Calculated properties

Within HSE06 at r²SCAN's lattice, gallium at a substitutional site next to carbon at a substitutional site (Ga_Si–C_Si) in silicon (charge -1, C3v symmetry, local vibrational mode: the highest of 2, 2-fold degenerate) is found to have a harmonic wavenumber (64-site cell, one k-point) of 657 cm-1.

The band of the Si-Cl stretch of Cl bonded to Si (mixed with the skeletal bend at SiH bonded to Cl and two O; one mode per cell) at the reacting site after the step O-SiHCl2* + H2O → O-SiHCl(OH)* + HCl (earlier: SiHCl3 binds at O-H and loses Cl as HCl) on amorphous SiO2 with 4.1 OH/nm² (1.5 nm² cell) was studied in PBEsol (remark: such values missed their lab check in r2SCAN+rVV10; one small patch, and a learned potential made the glass; the product may have lower forms; less sure, as it couples to atoms that were held), where its harmonic wavenumber equals 500 cm-1.

B on Si's site next to C on Si's site in β-Si3N4 (P63/m) (charge 0, C1 symmetry, local vibrational mode: the highest of 5, mainly a stretch of N-C) was studied in PBEsol at r²SCAN's lattice, where its harmonic wavenumber equals 1327 cm-1.

The band of the torsion of OH bonded to Hf (3 modes per cell) on hydroxylated monoclinic HfO2(-111), with 2.3 terminal OH, 2.3 bridging OH and 2.3 H2O per nm² (1.3 nm² cell) was studied in rev-vdW-DF2 (remark: such values missed their lab check in r2SCAN+rVV10), where its harmonic wavenumber (intensity-weighted mean) equals 572 cm-1.

The band of the O-H stretch of hydrogen-bonded OH bonded to two Al and Hf (2 modes per cell) at the reacting site before the step O-HfCl3* + H2O → O-HfCl2(OH)* + HCl (earlier: HfCl4 binds at O-H and loses Cl as HCl) on hydroxyl-covered (0001) face of alpha-Al2O3 with 15.3 bridged OH groups/nm² (1.4 nm² cell) was studied in r²SCAN+rVV10 (remark: such values missed their lab check in r2SCAN+rVV10), where its harmonic wavenumber (intensity-weighted mean) equals 3385 cm-1 and its harmonic wavenumber with D in place of H equals 2465 cm-1.